| formula | space group | functional | avg. Bader vol. (Th) [Å^3] | avg. Bader vol. (B) [Å^3] | avg. Bader vol. (O) [Å^3] |
|---|---|---|---|---|---|
| ThB2O5 | C2/c, #15 | r2SCAN | 17.5 | 1.5 | 16.2 |